According to DFT-r2SCAN, Cd<sub>3</sub>Pt<sub>4</sub>Cu (space group I4/mmm) has a heat of formation of -0.32 eV/atom.
According to DFT-PBEsol, ordered Ge<sub>0.6</sub>Si<sub>0.4</sub> (space group R-3m) has a lowest zone-centre optic mode frequency (negative when imaginary) of 51.50 cm^-1.
At the PET-OMat-S (machine-learned potential) level, Sc6In3PN2 (space group C2/m) shows a heat of formation of -1.08 eV/atom.
At the PET-MAD-S 1.6 (machine-learned potential) level, Y<sub>2</sub>PtCuAl<sub>4</sub> (space group Amm2) (remark: without LO-TO splitting) shows a maximum zone-center phonon frequency (no LO-TO splitting) of 361 cm^-1.